First-principles data

Crystal; Space group; Functional; Mean atomic volume [Å^3/atom]
TaPt6Ni2; C2/m, no. 12; MACE-MPA-0 (machine-learned potential); 14.8